a-SnO<sub>2</sub>-SiO<sub>2</sub>-WO<sub>3</sub> (25 mol% SiO<sub>2</sub> and 8 mol% WO<sub>3</sub>, balance SnO<sub>2</sub>) by r2SCAN+rVV10 (remark: a learned potential made the glass) → site-averaged O Born charge -1.95 e, site-averaged Si Born charge 3.41 e, site-averaged Sn Born charge 4.11 e, site-averaged W Born charge 5.38 e
a-TiO<sub>2</sub>-PbO-Nb<sub>2</sub>O<sub>5</sub> (41.9 mol% PbO and 4.7 mol% Nb<sub>2</sub>O<sub>5</sub>, balance TiO<sub>2</sub>) by r2SCAN+rVV10 (remark: a learned potential made the glass) → site-averaged Nb Born charge 5.67 e, site-averaged O Born charge -2.63 e, site-averaged Pb Born charge 3.29 e, site-averaged Ti Born charge 4.84 e